Calculated properties

An In atom (bonded to 6 O; 2.86 Å from the defect) at interstitial H (charge -1; as a hydroxyl; nearest metals Zn at 2.5 Å, Ga at 2.6 Å, Zn at 2.6 Å, Ga at 2.8 Å and In at 2.8 Å) in amorphous InGaZnO4 quenched at 270 K/ps was studied in LAK on r2SCAN geometries (remark: such values missed their lab check, which had only other elements; a learned potential made the glass; it may ionize in a larger cell; metals trap two of the electrons, and in HSE06 such forms are almost never as stable as charge +1; the sign means little, as η is near 1), where its ¹¹⁵In NMR quadrupolar coupling parameter C_Q equals -164 MHz.